r2SCAN+rVV10 on rescaled r2SCAN geometries gives F at a vacancy trap site in Cu (space group Fm3̄m) (vacancies in equilibrium, under 1 bar each of HF and H2, if no compound forms) (remark: not checked against measurements; it has a very soft mode at the vacancy, so its vibrations are rough) a log10 of the fluorine solubility (atoms per host atom) at 100 °C of -29.6, a log10 of the fluorine solubility (atoms per host atom) at 400 °C of -17.4 and a log10 of the fluorine solubility (atoms per host atom) at 800 °C of -11.6.

PBEsol on rescaled r2SCAN geometries predicts that F at a vacancy trap site in Ru (space group P6₃/mmc) (vacancies in equilibrium, under 1 bar each of HF and H2, if no compound forms) (remark: not checked against measurements) has a log10 of the fluorine solubility (atoms per host atom) at 100 °C of -69.5, a log10 of the fluorine solubility (atoms per host atom) at 400 °C of -40.3 and a log10 of the fluorine solubility (atoms per host atom) at 800 °C of -26.7.

r²SCAN gives the Fᵢ defect in Cu-Al compound CuAl₂ (space group I4/mcm) (under 1 bar each of HF and H2, if no compound forms) (remark: not checked against measurements; beyond the dilute limit, so only a formal value) a log10 of the fluorine solubility (atoms per host atom) at 100 °C of 0.5 and a log10 of the fluorine solubility (atoms per host atom) at 400 °C of -1.9.

r²SCAN predicts that the Fᵢ defect in nickel silicide NiSi (space group Pnma) (under 1 bar of F2, if no compound forms) (remark: not checked against measurements) has a log10 of the fluorine solubility (atoms per host atom) at 100 °C of -12.0, a log10 of the fluorine solubility (atoms per host atom) at 400 °C of -8.5 and a log10 of the fluorine solubility (atoms per host atom) at 800 °C of -6.7.

PBEsol on rescaled r2SCAN geometries predicts that interstitial F in Pt (space group Fm-3m) (under 1 bar of F2, if no compound forms) (remark: not checked against measurements; run without spin, though r2SCAN would give the crystal moments) has a log10 of the fluorine solubility (atoms per host atom) at 100 °C of -42.8, a log10 of the fluorine solubility (atoms per host atom) at 400 °C of -25.5 and a log10 of the fluorine solubility (atoms per host atom) at 800 °C of -17.4.

r2SCAN+rVV10 on rescaled r2SCAN geometries gives the Fᵢ defect in tantalum silicide TaSi₂ (space group P6₂22) (under 1 bar of F2, if no compound forms) (remark: not checked against measurements) a log10 of the fluorine solubility (atoms per host atom) at 100 °C of -16.3, a log10 of the fluorine solubility (atoms per host atom) at 400 °C of -10.9 and a log10 of the fluorine solubility (atoms per host atom) at 800 °C of -8.3.

r²SCAN gives the Fᵢ defect in titanium silicide TiSi (space group Pnma) (under 1 bar of F2, if no compound forms) (remark: not checked against measurements; beyond the dilute limit, so only a formal value) a log10 of the fluorine solubility (atoms per host atom) at 100 °C of 2.6 and a log10 of the fluorine solubility (atoms per host atom) at 400 °C of -0.7.

RPBE on rescaled r2SCAN geometries predicts that the Fᵢ defect in Os-Al compound OsAl (space group Pm3̄m) (under 1 bar each of HF and H2, if no compound forms) (remark: not checked against measurements) has a log10 of the fluorine solubility (atoms per host atom) at 100 °C of -61.1, a log10 of the fluorine solubility (atoms per host atom) at 400 °C of -35.6 and a log10 of the fluorine solubility (atoms per host atom) at 800 °C of -23.7.

PBEsol on rescaled r2SCAN geometries gives the Fᵢ defect in titanium nitride Ti₂N (space group P4₂/mnm) (under 1 bar of F2, if no compound forms) (remark: not checked against measurements; beyond the dilute limit, so only a formal value) a log10 of the fluorine solubility (atoms per host atom) at 100 °C of 29.3, a log10 of the fluorine solubility (atoms per host atom) at 400 °C of 14.4 and a log10 of the fluorine solubility (atoms per host atom) at 800 °C of 7.6.

RPBE gives the Fᵢ defect in Ni (space group Fm3̄m) (ferromagnetic, under 1 bar each of HF and H2, if no compound forms) (remark: not checked against measurements) a log10 of the fluorine solubility (atoms per host atom) at 100 °C of -63.0, a log10 of the fluorine solubility (atoms per host atom) at 400 °C of -37.0 and a log10 of the fluorine solubility (atoms per host atom) at 800 °C of -24.8.

r²SCAN predicts that interstitial F in TiN (space group Fm-3m) (under 1 bar each of HF and H2, if no compound forms) (remark: not checked against measurements) has a log10 of the fluorine solubility (atoms per host atom) at 100 °C of -74.3, a log10 of the fluorine solubility (atoms per host atom) at 400 °C of -43.5 and a log10 of the fluorine solubility (atoms per host atom) at 800 °C of -29.2.

r2SCAN+rVV10 on rescaled r2SCAN geometries gives the Fᵢ defect in ruthenium silicide RuSi (space group Pm3̄m) (under 1 bar each of HF and H2, if no compound forms) (remark: not checked against measurements) a log10 of the fluorine solubility (atoms per host atom) at 100 °C of -73.4, a log10 of the fluorine solubility (atoms per host atom) at 400 °C of -42.6 and a log10 of the fluorine solubility (atoms per host atom) at 800 °C of -28.3.

RPBE on rescaled r2SCAN geometries predicts that the Fᵢ defect in Al-Sc compound Al₃Sc (space group Pm3̄m) (under 1 bar each of HF and H2, if no compound forms) (remark: not checked against measurements) has a log10 of the fluorine solubility (atoms per host atom) at 100 °C of -18.1, a log10 of the fluorine solubility (atoms per host atom) at 400 °C of -11.8 and a log10 of the fluorine solubility (atoms per host atom) at 800 °C of -8.7.

PBEsol on rescaled r2SCAN geometries predicts that the Fᵢ defect in Ti (space group P6₃/mmc) (under 1 bar of F2, if no compound forms) (remark: not checked against measurements; beyond the dilute limit, so only a formal value) has a log10 of the fluorine solubility (atoms per host atom) at 100 °C of 43.2, a log10 of the fluorine solubility (atoms per host atom) at 400 °C of 22.1 and a log10 of the fluorine solubility (atoms per host atom) at 800 °C of 12.3.

RPBE on rescaled r2SCAN geometries gives the Fᵢ defect in Ru-Al compound Ru₂Al₃ (space group I4/mmm) (under 1 bar each of HF and H2, if no compound forms) (remark: not checked against measurements) a log10 of the fluorine solubility (atoms per host atom) at 100 °C of -41.2, a log10 of the fluorine solubility (atoms per host atom) at 400 °C of -24.6 and a log10 of the fluorine solubility (atoms per host atom) at 800 °C of -16.8.

PBEsol on rescaled r2SCAN geometries predicts that F at a vacancy trap site in W (space group Im3̄m) (vacancies in equilibrium, under 1 bar each of HF and H2, if no compound forms) (remark: not checked against measurements) has a log10 of the fluorine solubility (atoms per host atom) at 100 °C of -70.0, a log10 of the fluorine solubility (atoms per host atom) at 400 °C of -40.2 and a log10 of the fluorine solubility (atoms per host atom) at 800 °C of -26.3.